amorphous In-Ga-Zn-O (In:Ga:Zn = 2:1:1), O atom (bonded to 2 In and 2 Zn; 3.53 Å from the defect) at an O vacancy (charge +2; the missing O was bonded to 2 In and 2 Zn; nearest metals Zn at 2.2 Å, Zn at 2.4 Å, In at 2.5 Å, In at 2.7 Å and Ga at 2.9 Å) / DFT-r2SCAN (remark: not checked against measurements; a learned potential made the glass; includes a lasting rearrangement of the glass; without the cell's charged background, about 0.2 eV higher per unit of positive charge; with the core hole its sign may differ) / initial-state O 1s core-level binding energy shift relative to the O average in the defect-free film: -0.12 eV / change in the atom's initial-state O 1s binding energy on introducing the defect: 0.12 eV
step in which adsorbed AlH3Cl and adsorbed RuCl3 react to give adsorbed RuHCl3 and adsorbed AlH2Cl on Al-terminated RuAl(100) / harmonic transition-state theory on r2SCAN+rVV10//rev-vdW-DF2 (remark: the same calculation in rev-vdW-DF2 missed its lab check on barriers; the barrier may be far too high, as the path may not begin at the reactant's lowest pose; no saddle was found on the path) / log₁₀(k_−1/s⁻¹), reverse step, per site with θ = 1 for each reacting adsorbate, T = 300 °C: 2.7
MoSi2, step along [3-31] on the (110) surface, C11b structure, unreconstructed, one layer high, from the vicinal (3 2 -3) surface with terraces 5.6 Å wide, mean over the Si atoms with 6 neighbours within 3.13 Å / DFT-PBEsol / atomic shift from the bulk-truncated position perpendicular to the vicinal plane (positive toward the vacuum): -0.09 Å / mean signed deviation of bond lengths from their bulk values: -0.9 %
neutral S atom interacting with a neutral Bi atom in vacuum, pair energy minus the sum of the isolated-atom energies, lowest state found / scalar-relativistic r2SCAN (remark: not checked against measurements; lacks spin-orbit coupling, which matters here) / pair potential V(r) at r = 1.6 Å: 11.59 eV / pair potential V(r) at r = 1.8 Å: 2.161 eV / pair potential V(r) at r = 2 Å: -1.828 eV / pair potential V(r) at r = 2.2 Å: -3.137 eV
atomic F adsorbed on N/Ti-terminated TiN(100) / RPBE//rev-vdW-DF2 (remark: the same calculation in rev-vdW-DF2 missed its lab check on binding energies) / ΔG of adsorption at 200 °C and a pressure of 10 Pa, harmonic adsorbate model: -4.12 eV / ΔG of adsorption at 300 °C and a pressure of 10 Pa, harmonic adsorbate model: -3.91 eV / ΔG of adsorption at 400 °C and a pressure of 10 Pa, harmonic adsorbate model: -3.71 eV
interstitial H near the interface of monoclinic HfO2(001) on amorphous SiO2, 0.5 Å into the amorphous SiO2 from interface 2, bonded to 1 O at charge +1, bonded to 2 Hf at charge -1 / DFT-HSE06 (remark: one site in one model; a metastable level; the H stays a proton, with its electrons on the stack's own atoms; this method missed its lab check) / trap energy above the monoclinic HfO2 valence band, +1/0 transition: 5.01 eV / depth of the (+1/0) transition level below the m-HfO2 conduction-band edge: 0.68 eV / thermodynamic transition level ε(+1/0) relative to the valence band maximum of amorphous SiO2: 5.62 eV / trap level (+1/0) below E_C of a-SiO2: 1.85 eV / trap energy above the monoclinic HfO2 valence band, 0/-1 transition: 3.34 eV / depth of the (0/-1) transition level below the m-HfO2 conduction-band edge: 2.34 eV
clean TiN(100) vs. a-SiO2 with 4.1 OH/nm², initial uptake of dicarbonyl(methylcyclopentadienyl)(nitrosyl)molybdenum after the inhibitor butanethiol (100 Pa; a layer with a one-molecule gap in each cell wherever it stays), precursor gas at 10 Pa / transition-state theory on rev-vdW-DF2//r2SCAN+rVV10 (no better than guessing on published processes) (remark: this method missed its lab check on sticking probabilities; first steps on ideal surfaces, not a film's selectivity; one patch of a glass that a learned potential made; the limits are for a further step that takes 1 s or no time; the slab has a lower form; this approach missed its lab check on selectivity; uptake on TiN(100) is rough) / lower-bound estimate of the decadic logarithm of the uptake-rate ratio of TiN(100) to SiO2 at 250 °C: -12.9 / lower-bound estimate of the decadic logarithm of the uptake-rate ratio of TiN(100) to SiO2 at 350 °C: -12.2 / log10 of the TiN(100)/SiO2 uptake rate ratio, upper limit, at 250 °C: -11.7 / log10 of the TiN(100)/SiO2 uptake rate ratio, upper limit, at 350 °C: -10.2
5-layer stack of GaSe in AbbA BccB CaaC AbbA BccB stacking, stacking listed bottom to top, anions in uppercase / optB86b-vdW (remark: not checked against measurements) / interplanar spacing across the van der Waals gap between layers 1 and 2 from the bottom: 3.213 Å / interplanar spacing across the van der Waals gap between layers 2 and 3 from the bottom: 3.206 Å / interplanar spacing across the van der Waals gap between layers 3 and 4 from the bottom: 3.205 Å / interplanar spacing across the van der Waals gap between layers 4 and 5 from the bottom: 3.213 Å
amorphous ternary oxide containing indium and gallium in a mole ratio of 3 to 1, In atom (bonded to 6 O at 2.14 to 2.34 Å), melt-quench model no. 1, without defects / DFT-r2SCAN (remark: such values missed their lab check, which had only other elements; a learned potential made the glass) / indium-115 quadrupolar coupling C_Q: -140 MHz / η (EFG): 0.64
Rh in Fm-3m, free-standing 0.66 nm thick (111) film, 3 atomic layers, with 8 O atoms/nm² adsorbed in an ordered layer on the top face / DFT-r2SCAN (remark: this method missed its lab check on elements' work functions; magnetic here, unlike the bulk, perhaps spuriously) / electron work function W, mean of the top and bottom sides: 5.60 eV
wurtzite-type AlN with calcium substituted on 16.7% and silicon on 16.7% of the cation sites, stress-free, one Al32Ca8Si8N48 SQS, most favourable unconstrained ferroelectric reversal path identified in a cell of 48 f.u. / DFT-PBEsol (remark: not checked against measurements) / ΔE_sw (switching barrier): 63.6 meV per formula unit
unmodified β-Ga2O3(010) surface, reaction GaCl3(CO)* + CO(g) → GaCl3(CO)2* at a top Ga atom (originally bonded to 3 O), 1.37 nm^2 surface supercell / HSE06-D3(BJ)//r2SCAN+rVV10 (remark: not checked against measurements; a state may be metastable; the surface is metastable, as it has a lower form) / energy change on ligand uptake: -0.46 eV
non-crystalline InGaZnO4 with 6.9 surface OH groups per square nanometer, reaction O-H* + HfCl4 → O-HfCl3* + HCl at a full inhibitor layer of butanethiol (bound by BuSH + OH* → C4H9S* + H2O; 5.2 per nm²), less one molecule per cell,, supercell area 1.16 nm², p_gas = 10 Pa / transition-state theory on r2SCAN+rVV10 (remark: not checked against measurements; from a constrained structure, not a true saddle; one patch of a glass that a learned potential made; the slab has a lower form; the true top may be higher; with estimated vibrations) / Arrhenius activation energy E_a with the adsorbed state as initial state, T = 250 °C: 0.60 eV / log10 of the pre-exponential factor for the reaction from the adsorbed state in s⁻¹ at 250 °C: 13.1 / log10 of the surface reaction rate constant relative to the adsorbed state, k in s⁻¹, T = 250 °C: 7.3 / log10 of the reactive sticking probability at 250 °C: -2.3
Cl⁻ production by DEA to gas-phase MoOCl4 with MoOCl3 as the neutral fragment / r2SCAN-D4//ωB97X-D3(BJ) (remark: not checked against measurements) / 0 K thermochemical threshold energy: -1.24 eV
surface-hydroxylated m-HfO2(-111) (2.3 OH_t and 2.3 OH_br per nm²), Cl atom (in Cl3Hf; bonded to Hf) of reacted HfCl4 (split into Cl3Hf (on Hf and O) and Cl (on Hf)), θ = 0.76 nm⁻² / r2SCAN ΔSCF on r2SCAN+rVV10 geometries (remark: not checked against measurements; other products may be lower) / ΔE_B(Cl 2p3/2) relative to Hf-bonded Cl in HfCl4 gas: -2.75 eV / initial-state Cl 2p3/2 chemical shift referenced to Hf-bonded Cl in the free HfCl4 molecule: -1.62 eV / screening contribution to the Cl 2p3/2 binding energy shift with respect to Cl bound to Hf in gaseous HfCl4: -1.13 eV
polar orthorhombic (Pca21) ZrO2 with Si on 6.25% of the cation sites, (111) film at +1% biaxial strain, one quasi-random Zr30Si2O64 cell, uniform polarization reversal through the tetragonal structure / DFT (LDA) (remark: the same calculation in r2SCAN+rVV10 missed its lab check; the polar phase is strongly distorted; real films switch at far lower fields) / intrinsic coercive field for forward switching, from the steepest slope of the energy path: 10.6 MV/cm / homogeneous-switching coercive field from the path's steepest slope, backward: 21.6 MV/cm
bare Mo(110) slab, reaction Mo(CO)6 → Mo(CO)5* + CO* at a full inhibitor layer of butylphosphonic acid (bound by BuPO3H2 → PC4H10O3* + ½ H2; 5.9 per nm²), less one molecule per cell,, supercell area 1.54 nm², p_gas = 10 Pa / transition-state theory on optB88-vdW//r2SCAN+rVV10 (remark: not checked against measurements; from a constrained structure, not a true saddle; the reference layer relaxed to a lower form; with estimated vibrations) / log10 of the surface reaction rate constant relative to the adsorbed state, k in s⁻¹, T = 250 °C: -60.1
cyclo[C(O)CHCHCHCHCHCHCH](ads) on Cu(111) / r2SCAN+rVV10//rev-vdW-DF2 (remark: the same calculation in rev-vdW-DF2 missed its lab check) / energy of formation from H2O(g), CH4(g) and H2(g): 10.32 eV
Pca2₁ HfO2 with 6.25% Y on cation sites, compensated by vacancies on 1.56% of O sites, no applied stress, one quasirandom Hf30Y2O63 supercell, single-domain homogeneous reversal, Pbcm-mediated, O crossing from one side of the cation planes to the other / r2SCAN+rVV10 / transition-state cell volume normalized per cation site: 32.76 Å³ / computed electronic band gap (at the transition state): 3.77 eV
neutral Na atom interacting with a neutral Mn atom in vacuum, lowest-energy state found, zero impact parameter, as a function of c.m. collision energy / scalar-relativistic MP2 (remark: not checked against measurements; less sure, as one determinant describes the pair poorly) / distance of closest approach at 3 eV: 1.917 Å
amorphous In-Ga-Zn-O (In:Ga:Zn = 1:2:1), In atom (neighbours O at 2.12, 2.13 and 2.14 Å; nearest metal In at 3.14 Å; 1.74 Å from the defect) with the most spin in its sphere at an O vacancy (charge +1; the missing O was bonded to 1 In and 2 Ga; nearest metals In at 1.7 Å, Ga at 2.0 Å, Ga at 2.0 Å, Ga at 3.6 Å and Ga at 3.8 Å) / HSE06 on r2SCAN geometries (remark: not checked against measurements; a learned potential made the glass; this method's Ga and In couplings were 30 to 70% too small in two measured radicals; the isotropic part lacks core polarization; this form is never the stable one in HSE06) / ¹¹⁵In isotropic hyperfine coupling constant: 6124 MHz / ¹¹⁵In A-tensor principal value (smallest by absolute value): 6023 MHz / intermediate-magnitude principal value of the ¹¹⁵In hyperfine tensor: 6028 MHz / largest-magnitude eigenvalue of the In-115 hyperfine matrix: 6321 MHz
reaction HCl* → Cl* + H* on Si-terminated CoSi2(111) precovered with 2.0 Co(Cp) per nm², cell cross-section 1.49 nm^2 / harmonic transition-state theory on r2SCAN+rVV10//rev-vdW-DF2 (remark: the same calculation in rev-vdW-DF2 missed its lab check on clean surfaces' barriers; the barrier may be too low, as DFT didn't follow the whole path) / log10 of the forward rate constant in s⁻¹ at 200 °C: 13.0 / log10 of the forward rate constant in s⁻¹ at 300 °C: 13.1 / log10 of the forward rate constant in s⁻¹ at 400 °C: 13.1 / log₁₀(k_−1/s⁻¹), reverse step, per site with θ = 1 for each reacting adsorbate, T = 300 °C: 3.6
monoclinic zirconium(IV) oxide, Os-on-Zr substitution, energetically preferred configuration in each charge state / DFT-HSE06 (remark: not checked against measurements) / relaxation volume in charge state -1 with the Fermi level at the valence band maximum: -0.4 Å³ / defect relaxation volume in charge state -1 at E_F = E_CBM: 0.1 Å³
non-crystalline Al2O3 with 7.2 surface OH groups per square nanometer, reaction WF6 → WF5* + F* at a full inhibitor layer of aniline (bound by aniline + OH* → C6H6N* + H2O; 4.5 per nm²), less one molecule per cell,, simulation cell cross-section 1.11 nm² / r2SCAN+rVV10 (remark: an unconfirmed saddle; one patch of a glass that a learned potential made; the slab has a lower form) / net Bader charge of the reacting O atom at the TS: -1.47 e / net Bader charge of the reacting Al atom at the TS: 2.60 e / net Bader charge of the reacting W atom at the TS: 3.21 e / net Bader charge of the reacting F atom at the TS: -0.87 e